Computed values

Pt migration by the vacancy mechanism in Ta2C (P-3m1) (on Ta's site, paired with a vacancy of Ta) was studied in optB86b-vdW on r2SCAN geometries (remark: the same calculation in r2SCAN missed its lab check), where its Q at fixed vacancy concentration equals 1.77 eV.

Within r2SCAN, an O atom (bonded to 1 In and 2 Ga; 3.10 Å from the defect) at interstitial H (charge +1; as a hydroxyl; nearest metals Ga at 2.4 Å, Ga at 2.5 Å, In at 2.5 Å, Ga at 2.6 Å and In at 2.8 Å) in amorphous indium-gallium oxide (1:2 In:Ga) (remark: not checked against measurements; a learned potential made the glass; without the cell's charged background, about 0.2 eV higher per unit of positive charge; with the core hole its sign may differ) is found to have an O 1s XPS binding energy shift (initial-state approximation) referenced to the mean of all O sites in the defect-free film of -0.18 eV and an initial-state chemical shift of the O 1s XPS binding energy from the same atom's defect-free value of 0.03 eV.

Within PBEsol + Landauer transport, P at the Σ9 (114)[1-10] symmetric tilt grain boundary in fcc Cu (substituting for Cu, 3.69 solute atoms per nm²) (remark: the same calculation in r2SCAN missed its lab check on pure metals' clean boundaries; a lower structure may exist; may not be converged) is found to have a ΔγGB (specific resistance change from the clean GB) of 0.248 fΩ m², a RA product of 0.366 fΩ m², an average probability of electron reflection of 29.3 % and an area-normalised Landauer conductance, G/A of 0.8019 ×10¹⁵ S/m².

An O atom (bonded to 3 In; to 4 In without the defect; 2.38 Å from the defect) at an O vacancy (charge +2; the missing O was bonded to 4 In; nearest metals In at 2.1 Å, In at 2.4 Å, In at 2.6 Å, In at 3.1 Å and In at 3.1 Å) in amorphous indium-zinc oxide (5:1 In:Zn) was studied in LAK on r2SCAN geometries (remark: such values missed their lab check; a learned potential made the glass), where its electric quadrupole coupling constant C_Q of the O-17 nucleus equals 5.27 MHz.

The reaction Sc* + 3 F* + 3 H(Me2amd)(g) → Sc vacancy + Sc(Me2amd)3(g) + 3 HF(g) (Me2amd = N,N'-dimethylacetamidinate) at a top Sc atom (originally bonded to 6 F) on hexacoordinate site on the (100) face of ScF3 (simulation cell with a 1.62 nm² cross-section parallel to the surface) was studied in ωB97M-V//r2SCAN+rVV10 (remark: r2SCAN+rVV10 missed its lab check on which materials etch; includes a rearrangement of the surface; the vacancy's form may be peculiar to r2SCAN+rVV10), where its ΔE_rxn per atom removed (overall reaction) equals 5.56 eV.

An In atom (neighbours O at 2.05, 2.07, 2.10, 2.16 and 2.18 Å; nearest metal Ga at 2.99 Å; 4.82 Å from the defect) at an O vacancy (charge +1; the missing O was bonded to 3 Ga; nearest metals Ga at 1.9 Å, Ga at 2.0 Å, Ga at 2.4 Å, Ga at 2.9 Å and In at 3.7 Å) in amorphous indium-gallium oxide (1:5 In:Ga) was studied in r2SCAN (remark: not checked against measurements; a learned potential made the glass; this method's Ga and In couplings were 30 to 70% too small in two measured radicals; the isotropic part lacks core polarization; this form is never the stable one in HSE06), where its isotropic part of the ¹¹⁵In hyperfine tensor equals 50.9 MHz, its smallest-magnitude principal value of the ¹¹⁵In hyperfine tensor equals 48.2 MHz, its intermediate-magnitude principal value of the ¹¹⁵In hyperfine tensor equals 48.6 MHz and its strongest principal hyperfine coupling to the indium-115 nucleus equals 55.8 MHz.

An F atom (bonded to C; one of 3 alike) of intact adsorbed CF3 on Ru(0001), with a full layer of H in fcc hollows (coverage 0.99 per nm²) was studied in r2SCAN+rVV10 (remark: at best metastable, as a reacted form is lower), where its bond length d(F-C) equals 1.35 Å and its vertical distance above the highest heavy atom of the adsorbate-free surface equals 3.0 Å.

A copper-on-aluminum substitution in B3 AlP was studied in r2SCAN with HSE06 band edges + a polaron self-interaction correction (remark: such peaks were too low in GaN; this method missed its lab check on levels), where its vertical emission energy for radiative electron capture by the -1 state equals 0.48 eV.

Within ωB97M-V//ωB97X-D3(BJ), the free-molecule process TiCl4(thf) + e⁻ → TiCl3(thf)⁺ + Cl⁻ + e⁻ (thf: tetrahydrofuran) (remark: not checked against measurements) is found to have a 0 K thermochemical limit for the reaction of 6.49 eV.

Within rev-vdW-DF2, the reaction Al(CH3CH(CH2)CH3)3Cl* → Al(CH3CH(CH2)CH3)2Cl* + CH3CH(CH2)CH3* on Al-terminated D023-ZrAl3(110) (remark: this method puts whole depositions too far uphill) is found to have a reaction energy relative to isolated adsorbed species, without coadsorbate interactions of -0.57 eV.

A Ga atom (bonded to 5 O; 2.54 Å from the defect) at an O vacancy (charge +2; the missing O was bonded to 1 In, 1 Ga and 2 Zn; nearest metals In at 2.2 Å, Zn at 2.3 Å, Ga at 2.5 Å, Zn at 2.6 Å and In at 3.6 Å) in In-Ga-Zn oxide (amorphous, 3:2:1 metal atomic ratio) was studied in r2SCAN (remark: such values missed their lab check; a learned potential made the glass; includes a lasting rearrangement of the glass), where its ⁷¹Ga quadrupole coupling C_Q (eQV_zz/h) equals -12.6 MHz and its electric field gradient asymmetry parameter equals 0.40.

the transition state of the gas-phase ligand exchange In(CH3)3 + SnCl4 → In(CH3)2Cl + Sn(CH3)Cl3 (singlet path) was studied in ωB97X-D3(BJ), where its forming Sn–C bond length equals 2.85 Å and its MBO(Sn···C) for the bond being formed equals 0.29.

V_Ge near the interface of SiO2 on strain-relaxed Si0.25Ge0.75(001) (at a depth of 4.7 Å in the Si0.25Ge0.75 from interface 2, with 3 Ge + 1 Si as nearest neighbors) was studied in TASK (remark: one site in one model; one charge is only metastable; includes a wider rearrangement of the stack; not converged with the cell's size; a broken-symmetry spin state; the same calculation in HSE06 missed its lab check), where its thermodynamic charge transition level ε(-2/-3) referenced to the Si0.25Ge0.75 valence band maximum equals 0.87 eV.

An ordered monolayer of the sulfonic acid C18H38O3S (R-SO3H → RSO3* + ½ H2, R = octadecyl) on (111) face of bare gold (2-molecule cell, 3.92 molecules/nm²) was studied in rev-vdW-DF2 (remark: not checked against measurements; without the herringbone reconstruction), where its average reaction energy per adsorbate (uncoated surface and gas as reference, negative = favourable) equals -1.51 eV, its grafting energy per unit area from the vapour onto the ungrafted surface (negative = favourable) equals -5.9 eV/nm² and its bare-surface work function Φ0 equals 5.49 eV.

zincblende Zn0.67Mg0.33O with 4.17% Si and 4.17% charge-compensating vacancies on the cation sublattice (no applied stress, one SQS realization with cell contents Zn28Mg16Si2O48) was studied in HSE06 on r2SCAN+rVV10 geometries (remark: not checked against measurements), where its valence band top measured from that of the wurtzite phase, using anion alignment equals 0.00 eV and its shift of the conduction band minimum from its wurtzite-phase value, referenced to the anions equals -0.17 eV.

Within ωB97X-D3(BJ), the product-complex minimum on the gas-phase potential energy surface for the protolysis Rh(OH)2F4 + H2O → Rh(OH)3F3 + HF (2S + 1 = 4) is found to have a Rh–F separation for the bond that undergoes scission in the reaction of 3.50 Å, a Mayer bond index of the Rh-F bond that the reaction cleaves of 0.00, a H–O separation for the bond that undergoes scission in the reaction of 3.02 Å, a Mayer bond index of the H-O bond that the reaction cleaves of 0.00, a r(Rh–O) for the bond made in the reaction of 1.91 Å and a Mayer bond order (MBO) of the Rh–O bond created during the reaction of 0.86.